DFT results

With r2SCAN+rVV10, we obtain for the band of the rock of CH3 bonded to C (the higher in wavenumber of 2 such; 3 modes per cell) at the reacting site after the step O-H* + Hf(MeCp)2Me(OMe) → O-Hf(MeCp)2(OMe)* + CH4 on hydroxylated α-Al2O3(0001) (15.3 bridging OH/nm²) (slab model with a cell area of 1.4 nm²) (remark: such values missed their lab check in r2SCAN+rVV10; the product may have lower forms) a harmonic wavenumber of the band's lowest mode of 1031 cm-1 and a harmonic wavenumber of the band's highest mode of 1045 cm-1.
Calculations on the Σ11 (7 7 10)/(1 1 14)[1-10] asymmetric tilt grain boundary in bcc Ta with r2SCAN + Landauer transport (remark: this method missed its lab check; a lower structure may exist; may depend on the cell's size; may not be converged) yield a specific resistance of 0.818 fΩ m², a mean electron reflection probability (incident from the (7 7 10) grain) of 58.2 %, a mean electron reflection probability (incident from the (1 1 14) grain) of 59.3 % and a Landauer conductance per area of 0.7186 ×10¹⁵ S/m².
With PBEsol + defect scattering theory, we obtain for Nb on Al's site in Al (Fm-3m) a residual resistivity in the dilute limit of 7.25 μΩ cm per at.%.
Calculations on the aqueous cleavage of the Si-O bond of Si(OPO(OH)2)(OSiH3)2-OSiH3 (a cluster model of SiO2) by HF2⁻ (1 M etchant, 3 more waters treated explicitly, associative channel, distinct from the lowest-lying path found) with ωB97M-V/C-PCM//B3LYP-D4 (remark: this method missed its lab check) yield a Gibbs energy barrier at 25 °C (largest rise from the reactants or any minimum reached first) of 30.2 kJ/mol.
Calculations on the gas-phase reaction BMe2(CH2SiMe3) → BMe2 + CH2SiMe3 with PBE0-D3(BJ) (remark: not checked against measurements) yield a bond dissociation enthalpy at 298 K of 428.3 kJ/mol and a reaction entropy at 298 K and 1 bar of 201 J/(mol K).
Calculations on the short-circuited Ag/KNbO3/Ag heterostructure (tetragonal P4mm film, all layers (001)-oriented) (17 cation planes thick, ending in KO, fcc Ag strained to fit the film, abrupt single-domain model) with r2SCAN+rVV10 (remark: not checked against measurements; sensitive to the k-mesh; carriers spilled into the film in r2SCAN+rVV10, so barriers and fields reflect a pinned band edge, not the interface) yield an out-of-plane electric field in the film (negative if it opposes the polarization) of -2.8 MV/cm.
Calculations on *HCOOH → *HCOO + *H on Mo(110) predosed with bromine to 5.3 atoms nm⁻² (periodic surface cell of 1.12 square nanometres) with RPBE//rev-vdW-DF2 (remark: not checked against measurements; the layer rearranges into a higher form than its reference, and a lower one may exist) yield a reaction energy (each species adsorbed separately) of -1.21 eV.
With ωB97M-V/SMD//B3LYP-D4, we obtain for ethylenediamine-assisted hydrolysis of the Si–C bond in the low-k organosilicate cluster model Si(OSiH3)3–CH3 in aqueous solution (microsolvated by 3 extra waters, 1 mol/L etchant, associative route) (remark: this method missed its lab check) an electronic energy of the reactant complex relative to the separated reactants of -32.8 kJ/mol, an electronic energy of the first transition state relative to the separated reactants (Si-O forms and H transfer) of 4.0 kJ/mol, an electronic energy of the intermediate relative to the separated reactants (adduct) of -28.8 kJ/mol, an electronic energy of the second transition state relative to the separated reactants (Si-C breaks and H transfer) of 91.7 kJ/mol and an electronic energy of the product complex relative to the separated reactants of -139.9 kJ/mol.
Calculations on nitrogen incorporated in place of oxygen in a low-density amorphous InGaZnO4 network (mass density 5.24 g/cm³) (at the oxygen site bound to gallium at 1.80 and 1.87 Å and to zinc at 1.95 Å before defect formation) with r2SCAN meta-GGA (remark: a learned potential made the glass; not checked against measurements, and a related check on crystals missed; one site in one model) yield a transition level above valence band (+1/-1) of 0.43 eV.
Calculations on the etch step (*Si)2(*SiH)Si(NH2) + H2O(g) + H2O(g) → (*Si)2(*SiH)Si(OH) + H2O(g) + NH3(g) (H2O replacing NH2, with a second H2O as the proton's relay) on Si(100)-(2×1), with one NH2 and one H on each dimer, and every NH2 on the same side of the row (1.18 nm² cell) with transition-state theory on rev-vdW-DF2//r2SCAN+rVV10 (remark: r2SCAN+rVV10 missed its lab check on barriers) yield a log10 of the rate constant of crossing the barrier in s⁻¹ (from the adsorbed state, 25 °C) of -1.5, a log10 of the rate constant of crossing the barrier in s⁻¹ (from the adsorbed state, 250 °C) of 3.5 and a log10 of the rate constant of crossing the barrier in s⁻¹ (from the adsorbed state, 600 °C) of 6.0.
With ωB97M-V//ωB97X-D3(BJ), we obtain for the gas-phase ion-pair formation e⁻ + AlMe2(iPr) → AlMe2⁺ + iPr⁻ + e⁻ (remark: not checked against measurements) a thermochemical threshold energy at 0 K of 9.43 eV.
Calculations on an O atom (bonded to 1 Al at 1.87 Å and 2 Hf at 2.10 to 2.11 Å; bonded to the added Al; 2.0 Å into the amorphous HfO2 from the electrode's outer plane) at Al on Ti's site (in the electrode's outer plane) in a stack of amorphous HfO2 film with Ti3AlC(001) top and bottom electrodes with LAK ΔSCF on r2SCAN geometries (remark: atoms' shifts narrowly missed their lab check; one small model of the interface; the stack's own moments are left out; the oxide's binding energies are probably too high) yield a core-level O 1s binding energy (from the Fermi level, calibrated to one measured line) of 531.37 eV.
Calculations on IrCl on the Al/Ir-terminated (110) surface of IrAl with optB88-vdW//rev-vdW-DF2 (remark: the same calculation in rev-vdW-DF2 missed its lab check) yield a formation energy (against Ir(s), HCl(g) and H2(g)) of -0.04 eV.
With optB88-vdW//r2SCAN+rVV10, we obtain for the reaction [C2H3O2]* + Ru(acac)3 → acac* + [C2H3O2]Ru(acac)2 (Ru(acac)3 = tris(acetylacetonato)ruthenium) at a full inhibitor layer of acetic acid (bound by AcOH + OH* → C2H3O2* + H2O; 0.7 per nm²) on methylated a-SiO2 slab modeling SiOCH, bearing 2.8 Si-CH3 groups and 1.4 OH groups per nm² (1.45 nm² periodic slab model) (remark: not checked against measurements; one patch of a glass that a learned potential made; the slab may have a lower form) a reaction energy (from the separated reactants to the separated products) of 0.45 eV.
With transition-state theory on optB88-vdW//r2SCAN+rVV10, we obtain for dichlorobis(cyclopentadienyl)hafnium adsorbed on Ru (0001), bare (1.01 nm² supercell, gas pressure 10 Pa) (remark: not checked against measurements) a log10 of the equilibrium fractional coverage by the intact molecule, ignoring reactions (250 °C) of -0.1.
Calculations on Au (Fm-3m, no. 225) (under uniaxial tension along [111], all other stress components relaxed) with r2SCAN meta-GGA (remark: past the first instability in r2SCAN) yield a strain energy (at 18.8% tensile strain) of 99.0 meV/atom and a strain energy (at 20% tensile strain) of 107.9 meV/atom.